Calculations on glassy BCH (atomic ratio B:C:H = 25:43:32, density 2.374 g/cm³) with r2SCAN+rVV10 (remark: a learned potential made the glass; the glass is under strong stress) yield an electronic dielectric constant of 9.42 and a static dielectric constant of 13.1.

With r2SCAN meta-GGA, we obtain for a-Ni0.41Cu0.24Al0.23P0.12 (remark: a learned potential made the glass) a harmonic heat capacity (500 K) of 0.487 J/(g K) and a harmonic heat capacity (600 K) of 0.493 J/(g K).